Calculated properties

SiOCH, modeled as methylated amorphous SiO2 with 2.8 Si-CH3 and 1.4 OH per nm², tricarbonyl(trimethylenemethane)ruthenium adsorbed, 1.45 nm² cell by rev-vdW-DF2//r2SCAN+rVV10 (remark: not checked against measurements; one patch of a glass that a learned potential made; the slab may have a lower form) -> adsorption energy of the intact molecule, negative when bound -0.55 eV